Calculated properties

Crystal & Space group & Case & Functional & Remark & Result \\
\hline
Mo & Im-3m & (310) cleavage, interlayer spacing 1.00 Å at the cleavage plane & r2SCAN+rVV10 on r2SCAN geometries & not checked against measurements; r2SCAN probably overstates the clean faces' magnetism & ideal work of separation to form two surfaces relaxed with (1×1) periodicity 7.41 J/m²; sum of the unrelaxed surface energies of the two cleavage faces (γ_1 + γ_2) 8.10 J/m²; ideal cleavage strength (rigid separation, estimated at the opening where the r2SCAN stress peaks) 43.0 GPa \\
ionizing electron collision that splits a free HF molecule to give H + F⁺ + 2e & - & - & B2GP-PLYP-D3(BJ)//ωB97X-D3(BJ) & not checked against measurements & thermodynamic energy threshold E_thr at 0 K 23.05 eV \\